When a Pca2_1 ZrO2 (010) slab in vacuum (6 cation layers) (polar axis c, 2×1 cell, bare, doped with 1 La for Zr and 1 interstitial H per 54 Å² cell, dopants in the outermost cation layer) is calculated with PBEsol on r2SCAN+rVV10 geometries (remark: the same calculation in r2SCAN+rVV10 missed its lab check; the doped film is only metastable with the dopants in the middle), the E_seg(La) relative to mid-slab sites (negative if the segregated site is preferred) is -1.416 eV per La.
We ran PBEsol on r2SCAN+rVV10 geometries on a Pca2_1 Hf0.5Zr0.5O2 (111) slab in vacuum (6 cation layers) (polar axis c, Hf and Zr in alternate planes, with 1 × (OH⁻ added on the positive face and H⁺ added on the negative face), doped with 2 La for Hf and 1 O vacancy per 45 Å² cell, dopants in the outermost cation layer at the polarization's negative face) (remark: the same calculation in r2SCAN+rVV10 missed its lab check; the doped film is only metastable with the dopants in the middle) and found that its E_seg(La) relative to mid-slab sites (negative if the segregated site is preferred) is -0.959 eV per La.
When a substrate-free alpha-Al2O3 film (R-3c corundum) with (0001) orientation and 7 layers of cations (indexed on a 4.8 × 4.8 × 13.0 Å cell, 2×2 cell, bare, doped with 1 La for Al per 78 Å² cell, dopants in the second cation layer) is calculated with LDA on r2SCAN+rVV10 geometries (remark: the same calculation in r2SCAN+rVV10 missed its lab check), the E_seg(La) relative to mid-slab sites (negative if the segregated site is preferred) is -0.867 eV per La.